DFT results

With DFT (r2SCAN), we obtain for BeCN2 (space group I-4m2) a G of 39 GPa and a Young's modulus (Y) of 107 GPa.
Calculations on Zr3SnO8 (space group No. 2) with DFT (r2SCAN) yield a G of 81 GPa and a Young's modulus (Y) of 214 GPa.
Calculations on Bi7AuGe8Te20 (space group No. 8) with r2SCAN+rVV10 yield a G of 16 GPa and a Young's modulus (Y) of 40 GPa.
Calculations on Fe31IrPd32 (space group No. 139) with DFT (r2SCAN) yield a G of 71 GPa and a Young's modulus (Y) of 188 GPa.
Calculations on Ho5Tl4 (space group No. 193) with DFT-PBEsol yield a G of 32 GPa and a Young's modulus (Y) of 82 GPa.
Calculations on Th6Mn23-type Lu6Fe23 with r2SCAN+rVV10 yield a G of 78 GPa and a Young's modulus (Y) of 196 GPa.
With r2SCAN+rVV10, we obtain for NaTlBi (space group No. 62) a G of 6 GPa and a Young's modulus (Y) of 17 GPa.
With DFT (LDA), we obtain for vulcanite (CuTe) (space group Pmmn) a G of 19 GPa and a Young's modulus (Y) of 48 GPa.